DFT results

crystal  symmetry  system  theory  remark  result
monoclinic zirconium oxide  P21/c  defect pair of fluorine incorporated on the oxygen sublattice and titanium incorporated on the zirconium sublattice, charge -1, spin 1, on the O site with 3 Zr at a mean 2.09 Å, about C1 symmetry, nucleus: O with 3 Zr at 2.12 to 2.20 Å and 1 Ti at 2.24 Å, 2.24 Å from the atom with the most spin  HSE06  -  isotropic ¹⁷O HFCC 2.24 MHz; ¹⁷O anisotropic HFCC A_aniso (A∥ = A_iso + 2A_aniso) -0.77 MHz; eQV_zz/h at the ¹⁷O nucleus -0.75 MHz; asymmetry parameter η 0.47; Voronoi spin population of the atom 0.034 electrons; atomic s spin population ρs (PAW sphere) -0.001 electrons
perovskite BaZrO3 with 2 In for Zr and 1 O vacancy in 8 formula units  -  lowest arrangement found, stress-free, space group Pmm2, pseudocubic axes a ≤ b ≤ c, single domain at 0 K and fixed strain  LDA  the same calculation in r2SCAN+rVV10 missed its lab check; the cell is polar, so this may be a frozen ferroelectric's response  average total (electronic + ionic) dielectric constant 36.1; εa(0) 33.6; static permittivity εb 41.3; total (ionic + electronic) dielectric constant in the c direction 33.4
interstitial O near the interface of SiO2 on 4H-SiC(11-20)  -  7.4 Å into the 4H-SiC from interface 2, bonded to 1 C + 2 Si at charge +2, bonded to 4 Si at charge -2, Fermi level at the VBM of 4H-SiC, against O2 molecules  r2SCAN  one site in one model; a lower electronic state wasn't relaxed; not checked against measurements  formation energy of the defect with charge q = +2 1.44 eV
hafnium dioxide  Pca21  defect pair of yttrium incorporated on the hafnium sublattice and the hydrogen interstitial, charge -1, spin 1/2, about C1 symmetry, nucleus: Hf with 7 O at 2.03 to 2.26 Å, 4.35 Å from the atom with the most spin  PBEsol on HSE06 geometries  this charge is never the stable one; the electron may be partly the host's own  Voronoi spin population of the atom 0.007 electrons
rutile magnesium fluoride  -  iridium incorporated on the magnesium sublattice  r2SCAN with HSE06 band edges  such peaks were too low in GaN  peak emission energy Eem for hole capture at charge 0 (if radiative) 3.25 eV
Pmc21 MgZnO2 doped with 2.6×10^21 cm^-3 Al on Zn sites (12.5% substitution)  -  ordered alloy, periodic array of neutral dopants, at the undoped r2SCAN lattice, no spin-orbit coupling  TASK on r2SCAN geometries  not checked against measurements  Fermi level position above the conduction band edge of the undoped host in the rigid-band approximation (RBA) at the same electron count 1.484 eV; rigid-band density of states at the Fermi level of the undoped host at the same electron concentration 3.4e+21 per eV per cm³
rhombohedral molybdenum(IV) sulfide  -  ruthenium incorporated on the molybdenum sublattice  HSE06  less sure for a partly filled d or f shell; a lower state may be missing  (0/-) thermodynamic transition level below the conduction band edge 0.23 eV
the reaction H2O* + I* → HI* + OH* on Al/Cu-terminated η2-CuAl(001) (axes b < c < a)  -  -  harmonic transition-state theory on rev-vdW-DF2  this method missed its lab check on barriers; a lower minimum lies just before the saddle  log10 k_fwd (s⁻¹ per site, unit coverages) at 200 °C 3.9; log10 k_fwd (s⁻¹ per site, unit coverages) at 300 °C 5.6; log10 k_fwd (s⁻¹ per site, unit coverages) at 400 °C 6.9
bare β-Ga2O3 (010) surface  -  surface Ga atom (bonded to 3 O, and to O of the adsorbate; level with the adsorbate-free surface's top heavy atom) beside reacted AlMe2(OiPr) (split into C4H10AlO (on Ga and O) and CH3 (on Ga)), coverage 0.73 per nm²  HSE06 ΔSCF on r2SCAN+rVV10 geometries  its lab check passed, but had no case like this; the surface is metastable, as it has a lower form; other products may be lower  gallium 2p3/2 core-electron binding energy shift (ΔCEBE) from the same level in the substrate 0.40 eV
MoO2Br2* dissociation to MoOBr2* + O* on CH3/Mo(321) with 7.2 CH3 species/nm²  -  1.11 nm² cell  r2SCAN+rVV10//rev-vdW-DF2  the same calculation in rev-vdW-DF2 missed its lab check on clean surfaces' barriers; the layer rearranges into a higher form than its reference, and a lower one may exist; the barrier may be too high, as the path starts above the reactants' lowest state; the search may have missed a lower arrangement of the layer  activation energy (Ea) relative to the adsorbed reactant state 0.94 eV
Co  Fm-3m  free-standing 4 nm thick (111) film, 20 atomic layers, 300 K, current along [10-1], by projection on atomic spheres  PBEsol  a lower magnetic state may have been missed  fraction of the ballistic conductance carried by layer 7 from the top 5.2 %; fraction of the ballistic conductance carried by layer 8 from the top 5.1 %; fraction of the ballistic conductance carried by layer 9 from the top 5.2 %; fraction of the ballistic conductance carried by layer 10 from the top 5.2 %
added Ir atom in a-Y2O3  -  charge +3, mean over cells' lowest sites  r2SCAN  a learned potential made the glass  Ir Bader charge 1.19 e; net magnetic moment (spin) 1 μ_B
the aqueous cleavage of the Si-O bond of SiF3-OSi(OH)3 (a cluster model of SiO2) by F⁻  -  2 further explicit waters, etchant at 1 mol/L, associative path  PBE0-D3(BJ)/SMD//B3LYP-D4  this method missed its lab check  Gibbs free energy of the reactant complex relative to the separated reactants at 25 °C -4.1 kJ mol⁻¹; free-energy difference at 25 °C (first intermediate, an adduct, minus separated reactants) -48.0 kJ mol⁻¹; Gibbs free energy of TS2 (Si–O bond formation) relative to the separated reactants at 25 °C -22.2 kJ mol⁻¹; free energy of intermediate 2 (an adduct) with respect to the isolated reactants at 25 °C -32.2 kJ mol⁻¹; relative free energy of TS3 (2 H transfers, 25 °C, isolated reactants = 0) 0.8 kJ mol⁻¹; relative free energy ΔG of the adduct INT3 at 25 °C with the separated reactants as reference -13.1 kJ mol⁻¹
bulk fcc Cu without defects  -  pulled normal to (117) at 0 K with the lateral lattice held and no shear, in its smallest cell, which allows no slip  r2SCAN  not checked against measurements  σ_ideal (peak normal tensile stress) 25.3 GPa
non-crystalline Ga-Zn oxide of metal composition Ga:Zn = 2:1  -  Zn atom (bonded to 4 O; 3.88 Å from the defect) at an O vacancy with one H 2.5 Å away (charge -1; as H on metal; the missing O was bonded to 2 Ga and 2 Zn; the metals nearest to the vacant site are Zn at 1.6 Å, Ga at 2.1 Å, Ga at 2.2 Å, Zn at 2.4 Å and Ga at 3.6 Å)  r2SCAN  such values missed their lab check; a learned potential made the glass; metals trap two of the electrons  C_Q(⁶⁷Zn) -20.8 MHz; electric field gradient asymmetry parameter 0.32
the reaction W(CH3)6* → W(CH2)(CH3)5* + H* on Si-terminated tetragonal WSi2(112) precovered with 4.8 I per nm²  -  1.24 nm² cell  harmonic transition-state theory on RPBE//rev-vdW-DF2  the surface itself rearranges; the layer rearranges into a higher form than its reference, and a lower one may exist; a lower path, on which other bonds change too, may exist; only an estimate, as no saddle converged; may be too fast, as any rise to the separated fragments isn't counted  log10 of the probability of reaction per impinging gas molecule at 300 °C, provided the layer does not block it -40.1
bixbyite indium sesquioxide  Ia-3  defect pair of magnesium incorporated on the indium sublattice and an indium vacancy, on the In site with 6 O neighbours at a mean 2.18 Å and the In site with 6 O neighbours at a mean 2.19 Å, net spin 0 μB at charge -2 and 1 μB at charge -3, in a metastable form at charge -2  HSE06  one charge is never the lowest (negative U); a lower electronic state was found; the pair isn't bound at some charges; from an extrapolated curve; such values missed their lab check  relaxation energy in charge state -3, from the equilibrium geometry of charge state -2 4.14 eV
O vacancy with 2 neighboring O replaced by 2 N, near the a-ZrO2/a-Al2O3 interface  -  0.1 Å into the amorphous Al2O3 from interface 1  HISS  one site in one model; a metastable level in HSE06; the defect moves or rebonds away from this site; includes a wider rearrangement of the stack; the same calculation in HSE06 missed its lab check  Et − Ev (+1/0), a-ZrO2 2.95 eV
bare Si0.5Ge0.5(100) slab with surface dimers buckled in a p(2 × 2) pattern  -  surface Si atom (bonded to 2 Si and Ge, and to O of the adsorbate; 0.7 Å below the adsorbate-free surface's top heavy atom) beside intact adsorbed H2O2, coverage 0.82 per nm²  HSE06 ΔSCF on r2SCAN+rVV10 geometries  one random arrangement of the alloy; at best metastable, as a reacted form is lower  Si 2p3/2 binding energy (referenced to the vacuum level of the adsorbate-free surface, calibrated to one measured line) 105.10 eV; silicon 2p3/2 core-electron binding energy shift (ΔCEBE) from the same level in the substrate 0.87 eV
α-cristobalite SiO2(101) surface with 4.9 single silanols/nm²  -  etch step (*CH2)SiF3 + HCl(g) → *CH3 + SiClF3(g) (HCl breaking the last Si-C back bond), 1.63 nm² cell  RPBE//r2SCAN+rVV10  not checked against measurements  E_ads of the reactant (negative if bound) -0.16 eV; overall reaction energy (isolated reactants to isolated products) -0.79 eV; reaction energy before product desorption (relative to isolated reactants) -0.72 eV; desorption energy of the gas-phase product -0.08 eV
amorphous Ta2O5 with 4.7 OH groups/nm²  -  C atom (in C6H17HfN2O; bonded to 3 H and C; one of 2 alike) of the adsorbed product of the step O-Hf(NEtMe)3* + H2O → O-Hf(NEtMe)2(OH)* + HNEtMe (earlier: Hf(NEtMe)4 binds at O-H and loses NEtMe as HNEtMe), coverage 0.79 per nm²  r2SCAN ΔSCF on r2SCAN+rVV10 geometries  not checked against measurements; one small patch, and a learned potential made the glass; the surface is metastable, as it has a lower form; the product may have lower forms  BE(C 1s) − BE(C 1s of C bonded to 3 H and one C in Hf(NEtMe)4 gas) -0.77 eV; ΔEIS(C 1s) vs. C bonded to 3 H and C in gaseous Hf(NEtMe)4 -0.06 eV; final-state relaxation contribution to the C 1s BE shift with respect to the C atom bonded to 3 H and C in the gas-phase tetrakis(ethylmethylamido)hafnium molecule -0.71 eV
dissociative electron attachment to gas-phase BH2(NiPr2) yielding H⁻ and BH(NiPr2)  -  -  r2SCAN-D4//ωB97X-D3(BJ)  not checked against measurements  thermodynamic threshold (T = 0 K) 3.59 eV
solution equilibrium [Fe(H2O)6]^3+ + C9H6NO^- <=> [Fe(C9H6NO)(H2O)4]^2+ + 2 H2O with water as the solvent  -  ligand, in any protonation state: 8-hydroxyquinolinate  LC-ωPBE-D3(BJ)/SMD//B3LYP-D4 with no outer waters  the same calculation in ωB97M-V/SMD missed its lab check; the method's mean absolute error on like measurements is 10.4 log units; a ligand is largely a radical, so the oxidation state is only formal  log₁₀ K_bind (25 °C) 34.0
MgZnSe2  P-4m2  lead incorporated on the magnesium sublattice, an ordered alloy  r2SCAN+rVV10 with HSE06 band edges  spin-orbit coupling matters here, and is left out; the host's gap may be too narrow  (2+/+) thermodynamic transition level above the valence band edge 0.60 eV; (2+/+) thermodynamic transition level below the conduction band edge 2.34 eV; (+/0) thermodynamic transition level above the valence band edge 1.21 eV; (+/0) thermodynamic transition level below the conduction band edge 1.73 eV